Q: What does RPBE on r2SCAN geometries give for an Rh atom occupying an Ta site in amorphous Ta₄₀W₃₅Si₂₅ (mean across local environments, one per site) (remark: not checked against measurements; a learned potential made the glass; only 2 sites gave a value)?
A: The substitution energy relative to bulk Rh and bulk Ta is -0.30 eV.

Q: What does ωB97X-D3(BJ) give for gaseous GeH2(GeH3)⁻ (singlet, anion of: (germyl)dihydridogermanium)?
A: The central-atom Hirshfeld charge q(Ge) is -0.34 e, the Hirshfeld charge of each terminal hydrogen attached directly to the central germanium is -0.14 e and the Hirshfeld charge on the germyl ligand is -0.37 e.